Calculated properties

| compound | case | method | remark | thermodynamic threshold (T = 0 K) [eV] |
|---|---|---|---|---|
| dissociative ionization of gas-phase Si(SiH3)F by electron impact to give Si(SiH3)⁺ + F + 2e⁻ | - | ωB97M-V//ωB97X-D3(BJ) | not checked against measurements | 13.53 |
| gas-phase ion-pair formation e⁻ + Se(SiMe3)2 → Se(SiMe3)⁻ + SiMe3⁺ + e⁻ | - | B2GP-PLYP-D3(BJ)//ωB97X-D3(BJ) | not checked against measurements | 7.34 |
| SF5⁺ + SF5⁻ channel in electron-impact dissociation of gas-phase S2F10 | parent molecule: disulfur decafluoride | r2SCAN-D4//ωB97X-D3(BJ) | not checked against measurements | 7.34 |
| electron-induced loss of a singly charged fluorine cation from gas-phase MoH2F2 leaving neutral MoH2F and 2 free electrons | - | CCSD(T)//ωB97X-D3(BJ) | not checked against measurements; a ground state's spin is unsure | 22.69 |
| the gas-phase dissociative electron attachment e⁻ + TaF4(NCO) → TaF3(NCO) + F⁻ | - | B2GP-PLYP-D3(BJ)//ωB97X-D3(BJ) | not checked against measurements | 2.62 |
| the gas-phase dissociative ionization e⁻ + Rh(acac)(C2H4) → Rh(acac)⁺ + C2H4 + 2 e⁻ | acac: acetylacetonato | r2SCAN-D4//ωB97X-D3(BJ) | not checked against measurements | 8.85 |
| gas-phase dissociative electron attachment e⁻ + GaMe2(NHtBu) → GaMe(NHtBu) + CH3⁻ | - | PBE0-D3(BJ)//ωB97X-D3(BJ) | not checked against measurements | 3.21 |
| the gas-phase ion-pair formation e⁻ + Si2H5(NiPr2) → SiH3SiHN(CH(CH3)2)2⁺ + H⁻ + e⁻ | parent molecule: (diisopropylamino)disilane | PBE0-D3(BJ)//ωB97X-D3(BJ) | not checked against measurements | 8.72 |
| the gas-phase dissociative ionization e⁻ + GaMe2(NHtBu) → GaMe(NHtBu) + CH3⁺ + 2 e⁻ | - | r2SCAN-D4//ωB97X-D3(BJ) | not checked against measurements | 13.13 |
| gas-phase dissociative electron attachment e⁻ + SiH2(NMe2) → SiH2 + NMe2⁻ | - | B2GP-PLYP-D3(BJ)//ωB97X-D3(BJ) | not checked against measurements | 2.60 |
| gas-phase dissociative electron attachment e⁻ + La(SMe)3 → La(SMe)2 + SMe⁻ | - | ωB97M-V//ωB97X-D3(BJ) | not checked against measurements | 2.11 |
| dissociative electron capture by gaseous TaOBr to give TaBr + O⁻ | - | ωB97M-V//ωB97X-D3(BJ) | not checked against measurements; a ground state's spin is unsure | 6.26 |